DFT results

hydroxyl-terminated wurtzite ZnO(0001) with bridging OH at a surface density of 5.6 nm⁻², surface Zn atom (bonded to 3 O, and to Cl of the adsorbate; 1.4 Å below the adsorbate-free surface's top heavy atom; one of 2 alike) beside reacted HCl (split into Cl (on Zn) and H (on O)), adsorbate coverage of 0.92 per nm² by r²SCAN+rVV10 (remark: the slab has an unscreened polarization field; other products may be lower) -> shortest Zn–O bond length 1.92 Å, d_max(Zn–O) 1.95 Å, Zn–Cl bond length to the adsorbate 2.50 Å